ordered CaNi2As1.5P0.5 in No. 115 by r²SCAN → Ni 3d electron count per atom (filled states) 8.9, band center ε_3d − EF of occupied Ni states -2.14 eV, As 4s electron count per atom (filled states) 1.7, band center ε_4s − EF of occupied As states -11.79 eV, As 4p electron count per atom (filled states) 4.1, band center ε_4p − EF of occupied As states -4.08 eV
RuTa in No. 51 by r²SCAN → Ta 5d electron count per atom (filled states) 3.8, band center ε_5d − EF of occupied Ta states -3.28 eV, Ru 4d electron count per atom (filled states) 7.3, band center ε_4d − EF of occupied Ru states -3.29 eV
TaNbCrRu in F-43m by r²SCAN → Ta 5d electron count per atom (filled states) 3.8, band center ε_5d − EF of occupied Ta states -2.96 eV, Nb 4d electron count per atom (filled states) 4.1, band center ε_4d − EF of occupied Nb states -2.99 eV, Cr 3d electron count per atom (filled states) 5.3, band center ε_3d − EF of occupied Cr states -1.68 eV
Pd7Sc3Si4 in No. 12 by r²SCAN → Sc 3d electron count per atom (filled states) 1.8, band center ε_3d − EF of occupied Sc states -2.31 eV, Pd 4d electron count per atom (filled states) 9.3, band center ε_4d − EF of occupied Pd states -3.92 eV, Si 3p electron count per atom (filled states) 3.0, band center ε_3p − EF of occupied Si states -3.74 eV